Simulation summary

| compound | case | method | result |
|---|---|---|---|
| exit-channel complex of the gas-phase MoCl5 + Si(NH2)3 → MoCl4 + SiCl(NH2)3 reaction | triplet; second reactant: a molecular model of a K centre, which is a threefold Si with an unpaired electron; surface modeled: silicon nitride | ωB97X-V | Mo–N distance for the extra bond between the two reactants 2.31 Å; Mo-N Mayer bond order (extra bond between the reactants) 0.41; Hirshfeld partial charge summed over the first reactant's atoms -0.44 e; summed atomic spin populations Σρ_spin of the reactant 1 fragment 1.94 |
| transition state of the gas-phase ligand exchange Mo(N(CH3)2)4 + BH3 → MoH(N(CH3)2)3 + BH2N(CH3)2 | step 2 of the 2-step triplet mechanism | ωB97X-D3(BJ) | distance between the Mo and N atoms whose bond is broken in the reaction 3.05 Å; MBO of the Mo–N bond that breaks in the reaction 0.05; distance between the B and H atoms whose bond is broken in the reaction 1.36 Å; MBO of the B–H bond that breaks in the reaction 0.56; d(Mo–H) for the bond formed by the reaction 1.85 Å; MBO of the Mo–H bond that forms in the reaction 0.38 |